Calculated properties

[DD-r²SCAN] wurtzite gallium(III) nitride, Zn at the Ga position, lowest-energy configuration for each charge state (remark: not checked against measurements): P_min (q = 0), lowest principal value of the elastic dipole tensor P_ij (P > 0 for expansion) = 0.1 eV, middle principal value of the elastic dipole tensor P_ij at q = 0 (positive = expands the crystal) = 4.4 eV, P_1 in the 0 charge state (elastic dipole principal values ordered P_1 ≥ P_2 ≥ P_3, positive for dilatation of the crystal) = 4.6 eV
[rev-vdW-DF2] substitutional Na on the In site in freestanding InSe monolayer (remark: the same atoms are lower as another defect; one charge is never the lowest in HSE06 (negative U); such values missed their lab check): (2+/+) defect level above the top of the valence band = -0.28 eV, (2+/+) defect level below the bottom of the conduction band = 1.75 eV, Fermi-level position of the +2/+1 charge-state transition, with the vacuum level as zero = -6.44 eV, (+/0) defect level above the top of the valence band = -0.30 eV, donor ionization energy (+/0) = 1.76 eV, Fermi-level position of the +1/0 charge-state transition, with the vacuum level as zero = -6.46 eV
[PBEsol] a single Co adatom on Ru(0001) with a quarter monolayer of C (remark: the same calculation in r2SCAN+rVV10 missed its lab check on metal adatoms; the added element's arrangement is assumed): atomic adsorption energy with respect to the isolated atom (negative means binding) = -4.820 eV
[HSE06 on r²SCAN geometries] amorphous InGaZnO4 of low density (5.53 g/cm³), O atom (bonded to 2 In and 1 Ga; 3.34 Å from the defect) at interstitial H (charge -1; as a hydroxyl; nearest metals Ga at 2.4 Å, Zn at 2.5 Å, Ga at 2.7 Å, In at 2.9 Å and Zn at 3.0 Å) (remark: such values missed their lab check; a learned potential made the glass; metals trap two of the electrons, and in HSE06 such forms are almost never as stable as charge +1; includes a lasting rearrangement of the glass): ¹⁷O C_Q = 4.79 MHz
[HISS] one F atom replacing one O atom in amorphous In-Ga-Zn oxide (In:Ga:Zn atomic ratio 1:3:6), site: O, original bonds: O–Ga 1.82 Å, O–Ga 1.83 Å, O–Zn 1.98 Å (remark: a learned potential made the glass; not checked against measurements; one site in one model): reaction energy for filling the oxygen vacancy with ½F2 (charge state 0 → +1, Fermi level at the CBM, negative if favorable) = -3.62 eV, reaction energy for filling the oxygen vacancy with ½F2 (charge state +2 → +1, Fermi level at the CBM, negative if favorable) = -5.89 eV
[r²SCAN-D4//ωB97X-D3(BJ)] gas-phase dissociative ionization e⁻ + HfCpBr3 → HfBr3⁺ + Cp + 2 e⁻ (remark: not checked against measurements): thermodynamic energy threshold E_thr at 0 K = 11.90 eV
[ωB97M-V//ωB97X-D3(BJ)] gaseous CF3NF2, name: pentafluoromethylamine: energy of the relaxed cation relative to the cation at the neutral geometry = -1.26 eV
[detailed balance with unit sticking on r²SCAN+rVV10//rev-vdW-DF2] atomic Br adsorbed on N-terminated ε-TaN(10-11) (remark: the same calculation in rev-vdW-DF2 missed its lab check on binding energies): log10 of the desorption rate constant in s⁻¹ at 200 °C = -33.6, log10 of the desorption rate constant in s⁻¹ at 300 °C = -25.3, log10 of the desorption rate constant in s⁻¹ at 400 °C = -19.5